## CaPdIn₅ (space group P4/mmm)
r2SCAN meta-GGA results
rigidity modulus: 26.8 GPa
tensile modulus: 69.6 GPa
Poisson's ratio (μ): 0.30
density: 7.19 g/cm3
bulk modulus −V(∂P/∂V): 57.3 GPa
elastic anisotropy index Aᵁ: 0.19

## ScMgNiGa (space group F4̄3m)
r2SCAN meta-GGA results
rigidity modulus: 43.1 GPa
tensile modulus: 112 GPa
Poisson's ratio (μ): 0.30
density: 5.06 g/cm3
bulk modulus −V(∂P/∂V): 91.2 GPa
elastic anisotropy index Aᵁ: 1.9

## LaTiIr₂Al (space group I4̄m2)
r2SCAN meta-GGA results
rigidity modulus: 21.0 GPa
tensile modulus: 59.9 GPa
Poisson's ratio (μ): 0.43
density: 10.3 g/cm3
bulk modulus −V(∂P/∂V): 141 GPa
elastic anisotropy index Aᵁ: 1.3

## ordered SrIn₀.₅Ga₃.₅ (space group P4̄m2)
r2SCAN meta-GGA results
rigidity modulus: 27.7 GPa
tensile modulus: 71.3 GPa
Poisson's ratio (μ): 0.29
density: 5.90 g/cm3
bulk modulus −V(∂P/∂V): 55.5 GPa
elastic anisotropy index Aᵁ: 0.63

## Y₈GeP₃Se₄ (space group R3̄m)
r2SCAN meta-GGA results
rigidity modulus: 55.3 GPa
tensile modulus: 136 GPa
Poisson's ratio (μ): 0.23
density: 5.19 g/cm3
bulk modulus −V(∂P/∂V): 82.3 GPa
elastic anisotropy index Aᵁ: 0.59

## V3Ru3Ir2 (space group Pmmm)
r2SCAN meta-GGA results
rigidity modulus: 115 GPa
tensile modulus: 306 GPa
Poisson's ratio (μ): 0.33
density: 12.8 g/cm3
bulk modulus −V(∂P/∂V): 292 GPa
elastic anisotropy index Aᵁ: 0.70

## Mg₄PdZn (space group I422)
r2SCAN meta-GGA results
rigidity modulus: 21.1 GPa
tensile modulus: 56.9 GPa
Poisson's ratio (μ): 0.35
density: 3.94 g/cm3
bulk modulus −V(∂P/∂V): 62.4 GPa
elastic anisotropy index Aᵁ: 5.6

## hexalithium uranate (space group R3̄m)
r2SCAN meta-GGA results
rigidity modulus: 42.1 GPa
tensile modulus: 108 GPa
Poisson's ratio (μ): 0.29
density: 4.20 g/cm3
bulk modulus −V(∂P/∂V): 84.0 GPa
elastic anisotropy index Aᵁ: 1.1

## Ti₆GaN (space group R3̄)
r2SCAN meta-GGA results
rigidity modulus: 69.2 GPa
tensile modulus: 178 GPa
Poisson's ratio (μ): 0.28
density: 5.07 g/cm3
bulk modulus −V(∂P/∂V): 137 GPa
elastic anisotropy index Aᵁ: 0.38

## CaPtZn2Ga (space group Imm2)
r2SCAN meta-GGA results
rigidity modulus: 20.0 GPa
tensile modulus: 55.4 GPa
Poisson's ratio (μ): 0.39
density: 7.86 g/cm3
bulk modulus −V(∂P/∂V): 77.0 GPa
elastic anisotropy index Aᵁ: 0.75

## ThRe4Si2 (space group Pnnm)
r2SCAN meta-GGA results
rigidity modulus: 119 GPa
tensile modulus: 305 GPa
Poisson's ratio (μ): 0.28
density: 14.6 g/cm3
bulk modulus −V(∂P/∂V): 230 GPa
elastic anisotropy index Aᵁ: 0.54

## Ni₆Pt (space group C2/m)
r2SCAN meta-GGA results
rigidity modulus: 97.4 GPa
tensile modulus: 254 GPa
Poisson's ratio (μ): 0.30
density: 11.4 g/cm3
bulk modulus −V(∂P/∂V): 213 GPa
elastic anisotropy index Aᵁ: 0.76

## CoNi₃ (space group Imm2)
r2SCAN meta-GGA results
rigidity modulus: 87.7 GPa
tensile modulus: 232 GPa
Poisson's ratio (μ): 0.33
density: 9.23 g/cm3
bulk modulus −V(∂P/∂V): 222 GPa
elastic anisotropy index Aᵁ: 0.42

## lithium nitridoborate (space group P2₁/c)
r2SCAN meta-GGA results
rigidity modulus: 37.1 GPa
tensile modulus: 93.6 GPa
Poisson's ratio (μ): 0.26
density: 1.78 g/cm3
bulk modulus −V(∂P/∂V): 63.8 GPa
elastic anisotropy index Aᵁ: 1.9
expt.: density 1.74 g/cm³ (β, monoclinic, experimental density)

## SrLa₂Pd₂ (space group P4/mbm)
r2SCAN meta-GGA results
rigidity modulus: 7.4 GPa
tensile modulus: 21.1 GPa
Poisson's ratio (μ): 0.43
density: 6.77 g/cm3
bulk modulus −V(∂P/∂V): 49.6 GPa
elastic anisotropy index Aᵁ: 7.2

## Na2Ho2B2TeO10 (space group P21/c)
r2SCAN meta-GGA results
rigidity modulus: 49.6 GPa
tensile modulus: 130 GPa
Poisson's ratio (μ): 0.31
density: 5.62 g/cm3
bulk modulus −V(∂P/∂V): 110 GPa
elastic anisotropy index Aᵁ: 0.62

## Ca₂NiIr₃ (space group R3̄m)
r2SCAN meta-GGA results
rigidity modulus: 67.3 GPa
tensile modulus: 177 GPa
Poisson's ratio (μ): 0.32
density: 11.6 g/cm3
bulk modulus −V(∂P/∂V): 159 GPa
elastic anisotropy index Aᵁ: 0.26

## Cu2ScSe3 (space group C2/m)
r2SCAN meta-GGA results
rigidity modulus: 20.4 GPa
tensile modulus: 53.4 GPa
Poisson's ratio (μ): 0.31
density: 5.40 g/cm3
bulk modulus −V(∂P/∂V): 44.5 GPa
elastic anisotropy index Aᵁ: 0.58

## Ca₂CuGe (space group P2₁/m)
r2SCAN meta-GGA results
rigidity modulus: 27.0 GPa
tensile modulus: 66.6 GPa
Poisson's ratio (μ): 0.23
density: 3.68 g/cm3
bulk modulus −V(∂P/∂V): 40.6 GPa
elastic anisotropy index Aᵁ: 0.50

## Sr₂HfSnO₆ (space group Fm3̄m)
r2SCAN meta-GGA results
rigidity modulus: 102 GPa
tensile modulus: 255 GPa
Poisson's ratio (μ): 0.25
density: 6.91 g/cm3
bulk modulus −V(∂P/∂V): 172 GPa
elastic anisotropy index Aᵁ: 0.13

## Sc₄Mg₃Rh (space group P4/mmm)
r2SCAN meta-GGA results
rigidity modulus: 23.3 GPa
tensile modulus: 61.6 GPa
Poisson's ratio (μ): 0.32
density: 3.42 g/cm3
bulk modulus −V(∂P/∂V): 54.3 GPa
elastic anisotropy index Aᵁ: 5.4

## Mg2CoN2 (space group C2/m)
r2SCAN meta-GGA results
rigidity modulus: 59.8 GPa
tensile modulus: 150 GPa
Poisson's ratio (μ): 0.26
density: 3.83 g/cm3
bulk modulus −V(∂P/∂V): 92.0 GPa
elastic anisotropy index Aᵁ: 1.2

## ZrCr₅P₃ (space group P2₁/m)
r2SCAN meta-GGA results
rigidity modulus: 102 GPa
tensile modulus: 245 GPa
Poisson's ratio (μ): 0.20
density: 6.16 g/cm3
bulk modulus −V(∂P/∂V): 136 GPa
elastic anisotropy index Aᵁ: 0.21

## Sr5MgZn2 (space group I4/mcm)
r2SCAN meta-GGA results
rigidity modulus: 6.1 GPa
tensile modulus: 16.6 GPa
Poisson's ratio (μ): 0.36
density: 3.19 g/cm3
bulk modulus −V(∂P/∂V): 18.9 GPa
elastic anisotropy index Aᵁ: 0.79